Simulation summary

* AuAl (P2_1/m, no. 11), 0.2 at.% excess Al, cell with β = 92°: RPBE + dilute-defect thermodynamics (remark: the same calculation in r2SCAN missed its lab check on diffusion in compounds; a lower path may exist) effective activation energy at 300 °C of diffusion by the Au vacancy, formation plus migration (along b) 1.01 eV, effective activation energy at 300 °C of diffusion by the Al antisite-vacancy pair, formation plus migration (along b) 0.74 eV, effective activation energy at 300 °C of diffusion by the Au antisite-vacancy pair, formation plus migration (along b) 3.25 eV, effective activation energy at 300 °C of diffusion by the divacancy, formation plus migration (along b) 1.50 eV, effective activation energy at 300 °C of diffusion by the Al interstitial, formation plus migration (along b) 1.45 eV